DFT results

Task: estimate the r2SCAN result for Zr<sub>2</sub>RaLiF<sub>11</sub> in I4/m, no. 87.
Answer: field gradient Vzz (Zr) 7.35 ×10²¹ V/m², field gradient's asymmetry (Zr) 0.20, quadrupole coupling size (Zr) 31.3 MHz and highest NQR line (Zr) 9.30 MHz

Task: estimate the r²SCAN+rVV10 result for Bi<sub>2</sub>AuLa in I4/mmm, no. 139.
Answer: calculated band gap with spin-orbit coupling 0.00 eV

Task: estimate the r2SCAN result for GaZnYLa in F-43m, no. 216.
Answer: states at the Fermi level per eV per atom of its element (La 5d) 1.12, states at the Fermi level per eV per atom of its element (La 4f) 0.11, states at the Fermi level per eV per atom of its element (Y 4d) 1.17, states at the Fermi level per eV per atom of its element (Zn 3d) 0.014, states at the Fermi level per eV per atom of its element (Ga 4s) 0.037 and states at the Fermi level per eV per atom of its element (Ga 4p) 0.18

Task: estimate the r2SCAN result for In<sub>2</sub>Au<sub>7</sub>Ge<sub>2</sub> in C2/m, no. 12.
Answer: reflectance (450 nm) 71 %, reflectance (550 nm) 74 %, reflectance (633 nm) 73 % and reflectance (650 nm) 72 %

Q: What does r2SCAN give for La2MnScS5 in Cmc21?
A: The states at the Fermi level is 0.44 per eV per atom.

Q: What does r²SCAN+rVV10 give for NaZnScCl₆ in P-31c?
A: The energy of formation is -2.06 eV per atom.

Task: estimate the r2SCAN result for WZnMg<sub>2</sub>O<sub>6</sub> in R3, no. 146.
Answer: shear modulus 81.5 GPa, Young's modulus 207 GPa, Poisson ratio 0.27, density 6.15 g/cm³, hydrostatic bulk modulus 149 GPa and universal anisotropy index 0.17

Task: estimate the r²SCAN+rVV10 result for ScK<sub>2</sub>P<sub>2</sub>S<sub>7</sub> in P-1, no. 2.
Answer: energy above hull 0.0 meV/atom, cohesive energy 4.02 eV/atom and density 2.30 g/cm³